With r2SCAN, we obtain for Y2Mg15Zn2 in R-3m a distance between nearest zinc atoms of 2.82 Å, a distance between nearest magnesium atoms of 2.89 Å and a distance between the nearest yttrium and zinc atoms of 3.39 Å.
Calculations on Ni2ZrTe3 in P2_1/m with r²SCAN+rVV10 yield a distance between the nearest nickel and tellurium atoms of 2.51 Å and a distance between the nearest nickel and zirconium atoms of 2.72 Å.
With r2SCAN, we obtain for PdCuGa4 in I4/mcm a λ_dip (reflectance) of 460 nm and a reflectivity at the dip wavelength of 59 %.
Calculations on SrAmO4 in Pbcm with r2SCAN yield an Am-site μ_spin magnitude (incl. SOC) of 2.64 Bohr magnetons, an O-site μ_spin magnitude (incl. SOC) of 0.11 Bohr magnetons and a total spin magnetic moment with spin-orbit coupling of 2.85 μB per formula unit.